Calculated properties

* zinc-blende BeS [F-43m], carriers: holes: a thermal average over PBEsol's bands (fitted to HSE06's, with spin-orbit coupling) holes' conductivity mass on HSE06's bands 0.780 mₑ